{"compound": "CaPt2B2C", "space_group": "I4/mmm", "method": "r²SCAN", "shear elastic modulus [GPa]": 74.9, "Young's modulus (Y) [GPa]": 199, "Poisson's ratio": 0.33, "mass density [g cm⁻³]": 9.93, "B [GPa]": 190, "universal anisotropic index": 0.81}